DFT results

| Formula | Symmetry | Theory | Result |
|---|---|---|---|
| Ca2ZnWO6 | P2_1/c, No. 14 | DD-r2SCANH with spin-orbit coupling | excess of the smallest direct bandgap over the fundamental bandgap at the DD-r2SCANH level 0.02 eV |
| NaTl2O2F3 | R-3m | r2SCAN+rVV10 | formation energy per atom -1.7 eV/atom |
| orthorhombic MnCoSi | - | GGA-PBE | theoretical density 6.59 g/cm^3; decomposition energy (negative if stable) 14 meV per atom; cohesive energy 4.93 eV/atom; N(EF) 0.68 per eV per atom |
| Ti2Pd2In | P4/mbm | r²SCAN | shear elastic modulus 49 GPa; Young's modulus (Y) 131 GPa |
| TlCrCl3 | C2/c | r2SCAN+U | volume 25 A^3/atom |
| Ti(TeO3)2 | P2_1, No. 4 | r²SCAN | total magnetic moment per atom 0.0 μ_B/atom |
| ordered Hf0.5Zr0.5C | P4/mmm, No. 123 | r²SCAN | theoretical density 9.54 g/cm^3; decomposition energy (negative if stable) 5 meV per atom; cohesive energy 7.86 eV/atom; N(EF) 0.12 per eV per atom |
| (C4H4N2)(C2I2) | P-1, No. 2 | r2SCAN+D4 | formation energy per atom 0.3 eV/atom |
| MgPtTe | F-43m, No. 216 | r2SCAN+rVV10 | compression modulus 102 GPa |
| CsNi2As2 | C2/c, No. 15 | r²SCAN | formation energy per atom -0.5 eV/atom |
| Li2EuNb2O7 | I4/mmm | r²SCAN | formation energy per atom -2.9 eV/atom |
| Na4ScO2F3 | R-3m, No. 166 | r²SCAN | formation energy per atom -3.0 eV/atom |